Cadmium substituting for indium in hexagonal indium monosulfide (InS) (P63/mmc) (1 out of 16) was studied in DFT (LDA) (remark: doubtful: it includes the strain energy of another functional's geometry), where its ΔE_sub equals 0.96 eV. Mercury substituting for gallium (site 3 of 5) in monoclinic ordered GaP0.2As0.8 (Cm) (1 out of 15) was studied in DFT (LDA) (remark: doubtful: it includes the strain energy of another functional's geometry), where its ΔE_sub equals 1.36 eV. Boron substituting for silicon in stishovite (silica) (P42/mnm) (1 out of 8) was studied in DFT-PBE (remark: doubtful: it includes the strain energy of another functional's geometry), where its ΔE_sub equals 4.72 eV. P substituting for As (site 2 of 2) in NaLiFe2As2 (P4mm) (1 in 8) was studied in MACE-MPA-0 (machine-learned potential), where its ΔE_sub equals -0.67 eV. Si substituting for P in Al4PAs2Sb (Pmm2) (1 in 4) was studied in DFT-PBEsol, where its ΔE_sub equals 2.06 eV. Within PBE+D3(BJ), tellurium substituting for arsenic (next to 3 Mg and 1 Sn) in rhombohedral SnMgAs2 (R3m) (1 out of 14) (remark: doubtful: it includes the strain energy of another functional's geometry) is found to have a ΔE_sub of -0.42 eV. Arsenic substituting for phosphorus (next to 4 In) in trigonal Al3In3P2Sb4 (P3m1) (1 out of 6) was studied in DFT-PBE, where its ΔE_sub equals -0.10 eV. Within PET-MAD-S 1.6 (machine-learned potential), zinc substituting for aluminum (site 4 of 4) in triclinic Al2InSb3 (P1) (1 out of 8) is found to have a ΔE_sub of 0.36 eV. Within DFT-PBE, Si substituting for Al (next to 6 Al and 6 Ta) in Ta3Al5 (P4/mmm) (1 in 20) is found to have a ΔE_sub of 0.37 eV. Phosphorus substituting for selenium (site 1 of 4) in trigonal ordered In0.75Ga0.25Se (P3m1) (1 out of 16) was studied in PBE+D3(BJ) (remark: doubtful), where its ΔE_sub equals 1.65 eV. Within SevenNet-0 (machine-learned potential), chlorine substituting for oxygen (site 1 of 2) in hexagonal potassium peroxide (KO) (P-62m) (1 out of 18) is found to have a ΔE_sub of -1.24 eV. Niobium substituting for zirconium in trigonal Zr2HfN3 (P-3m1) (1 out of 8) was studied in DFT-r2SCAN, where its ΔE_sub equals 1.60 eV.